Simulation summary

trigonal Ba3OS2 (P-3m1) by PBEsol → computed band gap 1.9 eV
tetragonal Co2Ti2Dy (I4/mmm), uniaxially strained by -0.75% along [100] by PBEsol → computed band gap 0.0 eV